Compound & System & Functional & Remark & (2-/1-) CTL above the VBM [eV] & (2-/1-) CTL below the CBM [eV] \\
\hline
zincblende Si$_{0.5}$Ge$_{0.5}$ & defect pair of a missing Ge atom and the H interstitial, ordered-alloy cell, N↑ − N↓ equivalent to 0 μB with defect charge -1 and 1 μB with defect charge -2 & DD-r²SCAN & the same atoms are lower as another defect; the spin is unsure & 0.93 & 0.17 \\